Calculated properties

Calculations on substitutional B at the Si site near the interface between SiO₂ and the polar faces of 4H-SiC (at a depth of 3.7 Å in 4H-SiC, measured from interface 1 between its Si face (0001) and SiO₂) with HSE06 hybrid DFT (remark: one site in one model; this method missed its lab check) yield a Fermi level above the 4H-SiC VBM at which charge states 0 and -1 have equal formation energy of 0.37 eV.